Compound & Symmetry & Case & Functional & Shear elastic modulus [GPa] & Young's modulus of elasticity [GPa] & measured \\
\hline
CuAl2-type Ta2Ni & I4/mcm & - & r2SCAN & 98 & 258 & - \\
1144-type CsSrFe4As4 & - & - & r2SCAN & 25 & 63 & - \\
Cr3TiO6 & P1 & - & r2SCAN+U & 101 & 263 & - \\
Mg3MnO4 & Pmmn & - & r2SCAN+rVV10 & 54 & 144 & - \\
LaAu3Si & I4mm & - & r2SCAN & 20 & 56 & - \\
Pa2InGe2 & P4/mbm & without spin polarization & r2SCAN & 51 & 132 & - \\
BaAlBO4 & P63 & - & r2SCAN & 64.6 & 164 & - \\
WCoSi & Cmcm & - & r2SCAN & 183.5 & 459 & - \\
LiNbO3-type MnSnO3 & - & - & r2SCAN & 80 & 209 & - \\
Lu2InC & P63/mmc & - & r2SCAN & 54 & 132 & - \\
ThGeF8 & Cm & - & r2SCAN+rVV10 & 17.2 & 43.8 & - \\
Mg2VB6 & R-3m & - & PBE & 152 & 351 & - \\
RbGd2CuSe4 & Cmcm & - & r2SCAN+rVV10 & 28 & 70 & - \\
Sc2InCl2F5 & I4/mmm & - & r2SCAN+rVV10 & 19 & 46 & - \\
ZrNbNi2 & Pmma & - & r2SCAN & 41.7 & 116 & - \\
ZrRuSi & P-62m & - & r2SCAN & 107.8 & 275 & - \\
SrMoO4 & I41/amd & - & r2SCAN & 23 & 61 & SrMoO4 (I41/a): shear modulus = 36.37 GPa (298 K, Hill average from single-crystal elastic constants, ultrasonic pulse), Young's modulus = 87 GPa \\
YCoB4 & Cmmm & - & r2SCAN & 173.8 & 401 & - \\
YThBi & P4/nmm & - & r2SCAN+rVV10 & 32 & 84 & - \\
scrutinyite (PbO2) & - & - & PBE & 39 & 104 & - \\
K2GeTeO6 & P-31c & - & r2SCAN+rVV10 & 46 & 118 & - \\
LaPdAs & P63/mmc & - & r2SCAN & 42 & 111 & - \\
Cu2OCl2 & Fddd & - & r2SCAN+rVV10 & 16 & 42 & - \\
uvarovite (Ca3Cr2Si3O12) & - & - & r2SCAN+U & 95.5 & 239 & shear modulus = 92 GPa (uvarovite, garnet, single crystal, 298 K) \\